Simulation summary

1. m-HfO2, (In_Hf + Sc_Hf) complex, charge -1, spin 1/2, about C1 symmetry, nucleus: In with 7 O at 2.10 to 2.40 Å, part of the defect, 2.4 Å from the atom with the most spin: PBEsol on HSE06 geometries (remark: a lower, rearranged state exists) CQ(¹¹⁵In) 136 MHz, Voronoi spin population of the atom 0.003 electrons